Calculated properties

At the r2SCAN+rVV10 level, CdIn2GeO4 (P-3m1, No. 164) shows an electronic density of states at the Fermi level N(E_F) of 0.210 states/eV per atom.
According to HSE06@PBE, BaSnZr2O6 (P4/mmm, No. 123) has a theoretical energy gap of 4.29 eV.
At the DFT-PBE level, BaHgGeSe4 (Ama2, No. 40) (shear strain of +5.4% between the [001] and [010] directions) shows a m_e* of 0.51 mₑ.
At the MACE-MPA-0 (machine-learned potential) level, Na2TaNbO6 (Fm-3m) shows a v_L (polycrystal) of 7.629 km/s, a transverse elastic wave velocity in the polycrystal of 4.286 km/s and a Debye characteristic temperature from elastic data of 607.7 K.
At the HSE06@PBE level, In2AlN3 (Cmc21, No. 36) (at 10 GPa) shows a theoretical energy gap of 1.72 eV.
At the RPBE level, Ge2HfTiO6 (I4mm, No. 107) shows a hole effective mass m_h* harmonically averaged over directions of 0.648 mₑ.
At the MACE-MPA-0 (machine-learned potential) level, YCo5 (P6/mmm) (-1% biaxial strain in the (10-10) plane) shows a total energy per atom referenced to zero strain of 1.953 meV atom⁻¹ and a half-trace of the in-plane stress tensor (compression negative) of -2.271 GPa.
At the PET-OMAD-S (machine-learned potential) level, Li2MgBi (P4/mmm) (remark: without LO-TO splitting) shows a maximum zone-center phonon frequency (no LO-TO splitting) of 311 cm^-1.
According to PBE+U, PbV2F8 (I4/mmm, No. 139) has a volume of 13.7 Å³ per atom.
According to r2SCAN+rVV10, MgZnO2 (R-3m, No. 166) has a formation energy per atom of -2.31 eV per atom.
At the PBE0@PBE level, Ba4HfO6 (R-3c, No. 167) (using the Sr4HfO6 cell parameters) shows a theoretical E_g (direct) of 5.456 eV.
At the DFT (LDA) level, GeSe2 (P-3m1, No. 164) shows a DOS near E_F (about ±0.2 eV) of 0.344 states/eV per atom and a Fermi velocity averaged over the Fermi surface of 3.392 10⁵ m/s.
At the PET-OMat-S (machine-learned potential) level, Pb6C5Ge (P3m1) (at 4.5 GPa) shows a volume of 20.0 Å³ per atom.
According to GFN1-xTB (tight binding), Ga8P5As3 (Pm, No. 6) (+0.5% biaxial strain parallel to (100)) has a volume of 23.2 Å³ per atom.
According to HSE06@PBE, Rb2AgSb (Cmcm) (+0.8% biaxial strain in the (100) plane) has a theoretical energy gap of 1.77 eV.
At the SevenNet-l3i5 (machine-learned potential) level, Ba2ScSbO6 (P4/mmm, No. 123) shows a G_Hill of 83.57 GPa, a Young's modulus (Voigt–Reuss–Hill average) of 204.2 GPa, a C11 of 248.3 GPa, a C12 of 70.55 GPa, a C13 of 66.06 GPa and a C33 of 203.2 GPa.